First-principles data

HSE06 gives a Si–Sc defect pair (Si_Hf–Sc_Hf) in monoclinic HfO₂ [#14] (charge -2, spin 1/2, about C1 symmetry, nucleus: O with 1 Si at 1.66 Å, 1 Hf at 2.07 Å and 1 Sc at 2.19 Å, 1.66 Å from the atom with the most spin) a p-orbital spin population in the atom's PAW sphere of 0.041 electrons.